Calculated properties

formula  symmetry  system  theory  remark  result
ZrRh2Cu  Fm-3m, cubic  with the lattice vectors of NbRh2Cu  HSE06  -  density of states N(E) averaged over approximately EF ± 0.2 eV 0.486 states/eV per atom; avg. Fermi velocity vF 5.074 10⁵ m/s
ordered Al0.25In0.25Ga0.5As0.75Sb0.25  Amm2, orthorhombic  biaxially strained by +4.5% in the (001) plane  PBEsol  doubtful: the gap is so narrow that the bands may be crossed or inverted  computed energy gap 0.13 eV